formula & case & method & energy of formation [eV per atom] \\
\hline
InTe & free-standing 2D crystal & PET-OMat-S+D3(BJ) (machine-learned potential) & -0.21 \\